hybrid DFT (HSE06) run on monoclinic ZrO₂, tungsten-for-zirconium substitution (W_{Zr}), charge +1, spin 1/2, about C1 symmetry, nucleus: Zr with 7 O at 2.04 to 2.27 Å, 3.33 Å from the atom with the most spin (remark: hardly checked against measurements for such a metal; the isotropic part is numerically unsure by about 3 MHz; the isotropic part lacks core polarization) finished: A(⁹¹Zr) principal value (smallest in magnitude) = -4.58 MHz, ⁹¹Zr hyperfine interaction tensor eigenvalue of second-largest magnitude = -5.05 MHz, ⁹¹Zr principal hyperfine coupling constant of largest magnitude = -6.52 MHz